According to SCAN, NiGe (nickel germanide) (F-43m) (remark: doubtful: it includes the strain energy of another functional's geometry) has an energy relative to the P213 phase of 448.9 meV atom⁻¹.